formula, case, functional, remark, vertical level above valence band of amorphous InGaZnO4 (charge +4 to +5) [eV], relaxation energy after the vertical transition (charge +4 to +5) [eV], mass-weighted displacement ΔQ between the charge states (+5/+4) [amu^½ Å]
N_O near the a-SiO2/a-InGaZnO4 interface, "distance to interface 1 = 1.3 Å, in a-InGaZnO4, nearest neighbors 1 × Ga, 2 × In", HSE06, one site in one model; a metastable level; the glass itself may hold the carrier; includes a wider rearrangement of the stack; a lower state of another sort isn't counted; not converged with the cell's size; an unsure charge correction; this method missed its lab check; includes rebonding, -0.09, 2.09, 8.8